Calculated properties

At the r²SCAN+rVV10 level, RbGeBr3 [R3c] shows a mass density of 3.94 g/cm³, a ΔE vs. competing phases of 17 meV atom⁻¹ and a cohesive energy of 3.04 eV atom⁻¹.

At the r²SCAN+D4 level, PaCBr [P4/nmm] shows a mass density of 8.46 g/cm³ and a ΔE vs. competing phases of -131 meV atom⁻¹.

According to r²SCAN+rVV10, the lanthanum scandium sulfide LaScS3 [Pnma] has a mass density of 4.11 g/cm³, a ΔE vs. competing phases of -25 meV atom⁻¹ and a cohesive energy of 5.95 eV atom⁻¹.

At the DFT (r2SCAN) level, the zirconium aluminum carbide Zr2Al4C5 [R-3m] shows a mass density of 4.40 g/cm³, a ΔE vs. competing phases of 28 meV atom⁻¹, a cohesive energy of 6.31 eV atom⁻¹ and a D(EF) of 0.17 per eV per atom.

According to r²SCAN+U, the lanthanum copper iron oxide La2CuFeO6 [R-3] has a mass density of 6.94 g/cm³ and a ΔE vs. competing phases of -3 meV atom⁻¹.

At the DFT-PBEsol level, the Mg-Rh-Sn compound MgRhSn [Pnma] shows a mass density of 6.82 g/cm³ and a D(EF) of 0.40 per eV per atom.

At the r²SCAN+rVV10 level, the copper actinium oxide CuAcO2 [Pnma] shows a mass density of 7.48 g/cm³ and a cohesive energy of 5.89 eV atom⁻¹.

At the DFT (r2SCAN) level, the lanthanum copper zinc arsenide LaCuZnAs2 [P3m1] shows a mass density of 6.56 g/cm³ and a cohesive energy of 3.86 eV atom⁻¹.